Q: What does r2SCAN on r2SCAN+rVV10 geometries give for a vacuum-separated Hf₀.₅Zr₀.₅O₂ (010) slab containing 6 cation planes and constructed from the non-centrosymmetric orthorhombic structure (space group Pca2_1) ([001] polar axis, Hf and Zr on alternating atomic planes, H₂O adsorbed on both surfaces at 4 per 27 Å² each) (remark: not checked against measurements; some molecules are loosely bound and turn easily; sensitive to the arrangement of H)?
A: The magnitude of the vacuum-level step across the film is 0.01 eV.

Q: What does ωB97M-V//ωB97X-D3(BJ) give for gaseous B(CF3)3 (name: tris(trifluoromethyl)borane)?
A: The energy of the optimised anion relative to the vertically formed anion is -0.48 eV.

Task: estimate the HSE result for LaNiGa2 (Cmmm) (r2SCAN structure, axes a < c < b).
Answer: specific Sharvin conductance, (111) plane 0.674 ×10¹⁵ S/m²

Task: estimate the r²SCAN result for one Cl atom replacing one O atom in amorphous In-Ga-Zn oxide (In:Ga:Zn atomic ratio 2:3:1) (O site with d(O–Ga) = 1.86 Å, d(O–Zn) = 2.05 Å and d(O–In) = 2.10, 2.30 Å in the defect-free cell, ε_F at CBM, μ = ½E(Cl₂) and ½E(O₂)) (remark: a learned potential made the glass; not checked against measurements; one site in one model).
Answer: defect formation energy, q = +1 2.26 eV